DFT results

r2SCAN+rVV10 predicts that YSbAs2 [Pm] has an unscreened plasma frequency of 1.15 eV, a root mean square (RMS) electron velocity on the Fermi surface of 5.63 ×10⁵ m/s, an interconnect figure of merit ρλ of 221 ×10⁻¹⁶ Ω m², a minimum unscreened plasma frequency of 0.31 eV, a largest principal plasma frequency of 1.46 eV and an electrical resistivity times electron mean free path (ρ·λ) for transport along the best axis of 150 ×10⁻¹⁶ Ω m².
r²SCAN predicts that HfZrTa2Si2 [I4mm] has an unscreened plasma frequency of 4.27 eV, a root mean square (RMS) electron velocity on the Fermi surface of 5.62 ×10⁵ m/s, an interconnect figure of merit ρλ of 16.5 ×10⁻¹⁶ Ω m², a minimum unscreened plasma frequency of 3.54 eV, a largest principal plasma frequency of 4.60 eV and an electrical resistivity times electron mean free path (ρ·λ) for transport along the best axis of 14.9 ×10⁻¹⁶ Ω m².
r²SCAN gives Re2Lu5C7 [Cmmm] an unscreened plasma frequency of 2.90 eV, a root mean square (RMS) electron velocity on the Fermi surface of 4.78 ×10⁵ m/s, an interconnect figure of merit ρλ of 29.6 ×10⁻¹⁶ Ω m², a minimum unscreened plasma frequency of 1.21 eV, a largest principal plasma frequency of 3.73 eV and an electrical resistivity times electron mean free path (ρ·λ) for transport along the best axis of 18.6 ×10⁻¹⁶ Ω m².
r²SCAN gives InIrRhHf [F-43m] an unscreened plasma frequency of 4.51 eV, a root mean square (RMS) electron velocity on the Fermi surface of 4.24 ×10⁵ m/s, an interconnect figure of merit ρλ of 11.6 ×10⁻¹⁶ Ω m² and a transport spin polarization of 26 %.
r²SCAN predicts that SnPd12Mg3 [P4/mmm] has an unscreened plasma frequency of 3.84 eV, a root mean square (RMS) electron velocity on the Fermi surface of 3.45 ×10⁵ m/s, an interconnect figure of merit ρλ of 14.3 ×10⁻¹⁶ Ω m², a minimum unscreened plasma frequency of 3.16 eV, a largest principal plasma frequency of 4.14 eV and an electrical resistivity times electron mean free path (ρ·λ) for transport along the best axis of 12.5 ×10⁻¹⁶ Ω m².
r²SCAN gives BiAu4Pd4 [I4/mmm] an unscreened plasma frequency of 4.36 eV, a root mean square (RMS) electron velocity on the Fermi surface of 6.04 ×10⁵ m/s, an interconnect figure of merit ρλ of 17.8 ×10⁻¹⁶ Ω m², a minimum unscreened plasma frequency of 4.12 eV, a largest principal plasma frequency of 4.79 eV and an electrical resistivity times electron mean free path (ρ·λ) for transport along the best axis of 14.2 ×10⁻¹⁶ Ω m².
r²SCAN gives FeHfSi [P-62m] an unscreened plasma frequency of 1.99 eV, a root mean square (RMS) electron velocity on the Fermi surface of 2.51 ×10⁵ m/s, an interconnect figure of merit ρλ of 34.1 ×10⁻¹⁶ Ω m², a minimum unscreened plasma frequency of 1.37 eV, a largest principal plasma frequency of 2.84 eV and an electrical resistivity times electron mean free path (ρ·λ) for transport along the best axis of 17.7 ×10⁻¹⁶ Ω m².
r²SCAN predicts that Ga2RhMg6 [P-62m] has an unscreened plasma frequency of 4.76 eV, a root mean square (RMS) electron velocity on the Fermi surface of 7.78 ×10⁵ m/s, an interconnect figure of merit ρλ of 18.1 ×10⁻¹⁶ Ω m², a minimum unscreened plasma frequency of 4.49 eV, a largest principal plasma frequency of 5.26 eV and an electrical resistivity times electron mean free path (ρ·λ) for transport along the best axis of 15.5 ×10⁻¹⁶ Ω m².
r2SCAN+rVV10 predicts that La2CaTe3 [Immm] has an unscreened plasma frequency of 3.76 eV, a root mean square (RMS) electron velocity on the Fermi surface of 5.96 ×10⁵ m/s, an interconnect figure of merit ρλ of 21.4 ×10⁻¹⁶ Ω m², a minimum unscreened plasma frequency of 2.96 eV, a largest principal plasma frequency of 4.27 eV and an electrical resistivity times electron mean free path (ρ·λ) for transport along the best axis of 18.0 ×10⁻¹⁶ Ω m².
r²SCAN predicts that Zr3PdPt2In3 [P-62m] has an unscreened plasma frequency of 2.74 eV, a root mean square (RMS) electron velocity on the Fermi surface of 4.53 ×10⁵ m/s, an interconnect figure of merit ρλ of 30.0 ×10⁻¹⁶ Ω m², a minimum unscreened plasma frequency of 0.87 eV, a largest principal plasma frequency of 4.59 eV and an electrical resistivity times electron mean free path (ρ·λ) for transport along the best axis of 10.8 ×10⁻¹⁶ Ω m².
r²SCAN predicts that GaHf5Sb3 [P63/mcm] has an unscreened plasma frequency of 2.27 eV, a root mean square (RMS) electron velocity on the Fermi surface of 3.55 ×10⁵ m/s, an interconnect figure of merit ρλ of 37.4 ×10⁻¹⁶ Ω m², a minimum unscreened plasma frequency of 2.14 eV, a largest principal plasma frequency of 2.50 eV and an electrical resistivity times electron mean free path (ρ·λ) for transport along the best axis of 32.9 ×10⁻¹⁶ Ω m².
r²SCAN predicts that GaInZnPd [I4mm] has an unscreened plasma frequency of 7.07 eV, a root mean square (RMS) electron velocity on the Fermi surface of 9.65 ×10⁵ m/s, an interconnect figure of merit ρλ of 10.4 ×10⁻¹⁶ Ω m², a minimum unscreened plasma frequency of 7.04 eV, a largest principal plasma frequency of 7.09 eV and an electrical resistivity times electron mean free path (ρ·λ) for transport along the best axis of 10.3 ×10⁻¹⁶ Ω m².
r²SCAN predicts that TbPdZn [P-62m] has an unscreened plasma frequency of 3.77 eV, a root mean square (RMS) electron velocity on the Fermi surface of 3.88 ×10⁵ m/s, an interconnect figure of merit ρλ of 14.9 ×10⁻¹⁶ Ω m², a minimum unscreened plasma frequency of 3.21 eV, a largest principal plasma frequency of 4.70 eV and an electrical resistivity times electron mean free path (ρ·λ) for transport along the best axis of 9.75 ×10⁻¹⁶ Ω m².
r²SCAN gives Li4YbB2O6 [Pnnm] an unscreened plasma frequency of 0.66 eV, a root mean square (RMS) electron velocity on the Fermi surface of 1.34 ×10⁵ m/s, an interconnect figure of merit ρλ of 326 ×10⁻¹⁶ Ω m², a minimum unscreened plasma frequency of 0.59 eV, a largest principal plasma frequency of 0.78 eV and an electrical resistivity times electron mean free path (ρ·λ) for transport along the best axis of 246 ×10⁻¹⁶ Ω m².
r²SCAN gives Zn3Ir2Ca4 [C2/m] an unscreened plasma frequency of 3.23 eV, a root mean square (RMS) electron velocity on the Fermi surface of 4.52 ×10⁵ m/s, an interconnect figure of merit ρλ of 22.6 ×10⁻¹⁶ Ω m², a minimum unscreened plasma frequency of 2.58 eV, a largest principal plasma frequency of 3.76 eV and an electrical resistivity times electron mean free path (ρ·λ) for transport along the best axis of 17.8 ×10⁻¹⁶ Ω m².
r²SCAN predicts that CaLaMgZn [F-43m] has an unscreened plasma frequency of 3.97 eV, a root mean square (RMS) electron velocity on the Fermi surface of 4.37 ×10⁵ m/s and an interconnect figure of merit ρλ of 14.3 ×10⁻¹⁶ Ω m².